Simulation summary

When monoclinic Cs8O3Cl2 (space group #12) is calculated with r2SCAN+rVV10, the E(VB) − E(VB−1) is 0.00 eV.

We ran r²SCAN on hexagonal Al2NiTi6 (space group #189) and found that its average atomic basin volume of titanium from Bader analysis is 13.1 Å3, its average atomic basin volume of nickel from Bader analysis is 20.6 Å3 and its average atomic basin volume of aluminum from Bader analysis is 22.9 Å3.

When orthorhombic SnZn5Ti6 (space group #65) is calculated with r²SCAN, the shortest Zn–Zn distance is 2.70 Å, the first-neighbor distance r(Ti–Zn) is 2.75 Å and the first-neighbor distance r(Zn–Sn) is 2.88 Å.

We ran GW (G0W0@r2SCAN) on hexagonal potassium arsenide (K3As) (space group #194) and found that its calculated minimum vertical gap between the valence and conduction bands is 1.03 eV, its quasiparticle renormalization factor Z at the VBM is 0.67, its quasi-particle pole strength at the conduction band bottom is 0.74, its calculated SOC-corrected band gap is 0.98 eV and its calculated min. direct gap (incl. SOC) is 0.98 eV.

We ran r²SCAN on triclinic Li7P3S11 (space group #2) and found that its E_above_hull is 26 meV per atom, its cohesive energy is 3.53 eV atom⁻¹ and its density is 1.93 g cm⁻³.

We ran r²SCAN on orthorhombic InIrSr3 (space group #59) and found that its number of electrons in occupied 5d states per Ir atom is 8.8, its mean energy of the filled iridium 5d states measured from the Fermi level is -1.85 eV, its number of electrons in occupied 5s states per In atom is 1.6, its mean energy of the filled indium 5s states measured from the Fermi level is -5.33 eV, its number of electrons in occupied 5p states per In atom is 2.8 and its mean energy of the filled indium 5p states measured from the Fermi level is -1.52 eV.

When hexagonal Ir3Th7 (space group #186) is calculated with r²SCAN, the imaginary part of the interband dielectric function at 3 eV is 12 and the imaginary part of the interband dielectric function at 5 eV is 11.

When cubic Ga2Sc6O (space group #225) is calculated with r²SCAN, the E_f is -1.04 eV atom⁻¹.